DFT results

Task: estimate the r²SCAN result for an indium atom occupying an aluminum lattice site (10-fold site) in RuCuAl4 (R-3m) (1/16 substitution) (remark: doubtful: it includes the strain energy of another functional's geometry).
Answer: substitution energy 0.81 eV

Q: What does PBEsol give for a neutral niobium vacancy in MoNbTe4 (P-6m2) (24-atom simulation cell)?
A: The density of states within about 0.4 eV of the Fermi level is 0.353 states/eV per atom.

Task: estimate the r²SCAN result for a (100)-oriented ferroelectric orthorhombic hafnia surface (7.8 Å slab).
Answer: mean distance to the nearest neighbour 1.987 Å, distance between the film's outermost nuclei 7.309 Å and shortest distance between two atoms 1.954 Å

Q: What does PBE+D3(BJ) give for a 2D sheet of SnO (stannous oxide) (Pmn2_1) (3 layers thick)?
A: The ionization energy is 4.96 eV.
Experiment gives SnO (P4/nmm) an ionisation energy of 4.65 eV (film, p-type, measured in air, photoelectron spectroscopy in air).

Q: What does PBEsol give for CrTaC2 (R-3m)?
A: The volume is 9.8 Å³ per atom.

Q: What does PBEsol give for ordered InP0.6Sb0.4 (R3m)?
A: The lattice constant a is 4.333 Å and the lattice constant c is 53.31 Å.

Q: What does r2SCAN+rVV10 give for SrHfPt2Bi2 (R3m)?
A: The density of states within about 0.4 eV of the Fermi level is 0.195 states/eV per atom.

Task: estimate the PET-OMat-S+D3(BJ) (machine-learned potential) result for a 2D sheet of 3R-MoSSe (R3m) (3 layers thick).
Answer: cleavage energy 0.56 J/m²

Task: estimate the PET-MAD-S 1.6 (machine-learned potential) result for a neutral antimony-on-aluminum antisite in ordered In0.5Al0.5Sb (P-4m2) (pure-element reservoirs, 32-atom supercell).
Answer: formation energy 1.54 eV

Task: estimate the PBEsol+U result for a neutral lithium vacancy in Li2MnF6 (lithium hexafluoromanganate(IV)) (P4_2/mnm) (36-atom simulation cell).
Answer: net spin moment of the cell 11 μB and largest spin moment on one atom 2.844 μB

Q: What does PBEsol give for the (001) facet of AlTaO4 (aluminium tantalate) (C2/m) (18.4 Å slab)?
A: The ionization energy is 6.91 eV.

Task: estimate the PBE+U result for a 2D sheet of MnPtSeS3.
Answer: magnetic moment 0.50 μB per atom

Task: estimate the HSE06 result for α-quartz germania (P3_221).
Answer: calculated smallest direct gap 4.973 eV
In the lab, it shows a band gap of 6.6 eV (hexagonal, quartz type).

Task: estimate the r²SCAN result for TiGeO4 (Cmmm).
Answer: formation energy -2.56 eV per atom

Q: What does PET-MAD-S 1.6 (machine-learned potential) give for ordered LaPt2Ga1.5Al1.5 (P6/mmm)?
A: The volume is 18.5 Å³ per atom.

Q: What does PBE+U give for AgBiCr2O8 (I-4)?
A: The calculated band gap is 1.53 eV.

Q: What does PBE0 give for ordered WS1.75Se0.25 (P3m1)?
A: The calculated widest gap near the Fermi level is 1.953 eV and the calculated gap between filled and empty levels is 1.953 eV.

Task: estimate the MACE-MPA-0+D3(BJ) (machine-learned potential) result for Bi3Sb3Se2STe6 (Cm).
Answer: bulk modulus 35 GPa

Q: What does PBE give for a (001)-oriented pyrite-type palladium diselenide surface (9.3 Å slab)?
A: The surface energy is 0.21 J/m².

Task: estimate the PBE result for ordered Al0.5Ga0.5H3 (Imma).
Answer: formation energy 0.13 eV per atom

Task: estimate the r²SCAN result for Sc3Ga2Al3N8 (Pm).
Answer: mean distance from Ga to its 4 nearest neighbours 1.976 Å

Task: estimate the PBEsol result for the (11-20) surface of HgZn4S5 (R3m) (7.7 Å film).
Answer: electron affinity 4.14 eV

Task: estimate the MACE-MPA-0 (machine-learned potential) result for Sr2AgO4 (I4/mmm).
Answer: formation energy -1.72 eV per atom

Task: estimate the B3LYP result for a neutral cesium vacancy in vacancy-ordered double perovskite caesium hafnium iodide (36-atom simulation cell) (remark: doubtful: the k-mesh, or the interpolation on it, may be too coarse).
Answer: calculated widest gap near the Fermi level 2.829 eV and calculated gap between filled and empty levels 0.332 eV

Task: estimate the r²SCAN result for a neutral chromium-on-lead antisite (5-fold site) in phoenicochroite (CrPb2O5) (32-atom simulation cell).
Answer: mean outward shift of the defect site's first shell of neighbours -0.068 Å and largest shift of a host atom 0.647 Å

Task: estimate the PET-MAD-S 1.6 (machine-learned potential) result for a sheet of Si3GeC4 (remark: doubtful: the cell and its end members may not have kept one structure).
Answer: energy of mixing from SiC and GeC as such sheets 2.011 meV/atom

Task: estimate the r²SCAN result for a (001)-oriented MoCo2B4 surface (Immm) (6.2 Å slab).
Answer: surface energy 2.59 J/m²

Task: estimate the PBEsol result for ordered PbGe0.5Si4.5C6 (P3m1).
Answer: hole mass (harmonic mean over directions) 0.640 m_e and energy of mixing from PbSi3C4 and GeSi3C4 in the P-43m structure 5.696 meV/atom

Q: What does r²SCAN give for a neutral nitrogen interstitial in Y3Pd4 (R-3) (supercell of 28 atoms, under yttrium-rich conditions)?
A: The formation energy is -0.67 eV.

Task: estimate the PET-MAD-S 1.6 (machine-learned potential) result for the (010) surface of TaPtAl2 (Pmc21) (11.3 Å film).
Answer: surface energy 2.40 J/m²

Q: What does r²SCAN give for a lead atom occupying an aluminum lattice site in AlN (aluminum nitride) (R3m) ((111)-oriented, in-plane biaxial strain of +2.25%, 1 of 16 sites doped)?
A: The net spin moment of the cell is 1 μB and the largest spin moment on one atom is 0.162 μB.

Task: estimate the PBEsol result for a (010)-oriented monoclinic sodium hydroxide surface (15.2 Å slab).
Answer: surface energy 0.40 J/m²